First-principles data

formula	space group	theory	result
cubic CuF6P	Fm-3m	r2SCAN + spin-orbit coupling	valence-band spin splitting Δv 0.00 meV; valence-band spin-splitting coefficient α 0.00 eV Å; conduction-band spin splitting Δc 0.00 meV; coefficient α of the linear-in-k spin splitting in the conduction band 0.00 eV Å
monoclinic HO4PSn	P2_1/c	r2SCAN + spin-orbit coupling	valence-band spin splitting Δv 0.00 meV; valence-band spin-splitting coefficient α 0.00 eV Å; conduction-band spin splitting Δc 0.00 meV; coefficient α of the linear-in-k spin splitting in the conduction band 0.00 eV Å
triclinic O11Sb2Sr6	P1	r2SCAN + spin-orbit coupling	valence-band spin splitting Δv 0.00 meV; conduction-band spin splitting Δc 0.00 meV
trigonal N2O12Ra3Si6	P-3	r2SCAN + spin-orbit coupling	valence-band spin splitting Δv 0.00 meV; valence-band spin-splitting coefficient α 0.00 eV Å; conduction-band spin splitting Δc 0.00 meV; coefficient α of the linear-in-k spin splitting in the conduction band 0.00 eV Å